crystal  space group  case  functional  remark  result  expt.
Br|Ge3Si2|Br with 20×10¹² electrons per cm²  -  -  VASP (PBE, rigid bands)  -  ΔEg (Stark) 146 meV; capacitive equivalent thickness 1.48 nm  -
sodium scandium bromide (Na3ScBr6)  C2  -  r2SCAN+rVV10  -  formation energy from the elements -1.86 eV/atom  -
intermetallic MgHg2  Pnma  -  r2SCAN  -  magnetic moment 0.00 μB per atom  -
Br|Si2Ge1|H at +0.4% strain with 12×10¹² electrons per cm²  -  -  Ours   (LDA, charged gate)  -  ΔEg (Stark) -65 meV; capacitive equivalent thickness 1.43 nm  -
palladium lead germanide (Pd2Pb2Ge)  Cmc21  -  r2SCAN+rVV10  -  crystallographic density Dx 10.98 g/cm³; formation energy with respect to competing phases 34 meV per atom; cohesive energy Ec 4.12 eV/atom; density of states at the Fermi energy 0.39 per eV per atom  -
alpha-CsPbBr3  -  -  r2SCAN+rVV10  -  magnetic moment 0.00 μB per atom  -
SrLa2S2F4  I4/mmm  -  r2SCAN  -  formation energy from the elements -3.72 eV/atom  -
zinc-blende BeSe  F-43m  -  HSE06  -  calculated Eg^dir 5.44 eV  smallest direct gap = 5.5 eV (zincblende, direct gap at zone centre)
α-quartz (SiO2) after insertion of 1 F, 2 Ge and 2 O and removal of 2 Si (q = −1, structure 424446)  -  -  Ours   (PBEsol)  -  ΔE vs. initial structure -2.49 eV  -
CaCN2  Pnma  -  an estimate of Eu²⁺'s light (r2SCAN+U ΔSCF and a learned potential's force constants)  -  estimated Eu²⁺ Stokes shift 0.23 eV; estimated FWHM of the Eu²⁺ emission band at 300 K 208 meV  -
cesium gadolinium oxide (CsGdO2)  P63/mmc  interstitial O (O_i)  r2SCAN  -  O binding energy (one added atom) -0.33 eV; relaxation volume of one O interstitial 11.1 Å³; change in total cell magnetisation on addition of one oxygen atom 0.00 μ_B  -
9-µm-thick wurtzite BN drift layer doped at 2×10¹⁵ cm⁻³  -  -  VASP (mBJ)  an upper limit  base-10 logarithm of the tunnel current density at breakdown -20 A/cm²  -
GaAs–GaP alloy (30% GaP) doped with Be to 10^19.24 cm⁻³, grown at 1000 °C, anion share 0.8 and a hydrogen partial pressure of 10^−2 bar, with a post-growth anneal at 500 °C  -  -  Ours   (r2SCAN)  -  log10 of the free hole concentration p in cm⁻³ 19.24; acceptor level EA 0.0259 eV; supersaturation Δμ -0.601 eV  -
TbTh2Al6  P6/mmm  -  r2SCAN  -  mean atomic volume 22.4 Å3/atom  -
germanium (dopant: gallium, concentration: 10^20.15 atoms/cm³, growth temperature: 700 °C)  -  -  Ours   (r2SCAN)  an upper limit  log10(compensating charge concentration [cm^-3]) 12  -
lithium copper telluride (Li3CuTe2)  Ibam  -  r2SCAN  -  mean atomic volume 21.6 Å3/atom  -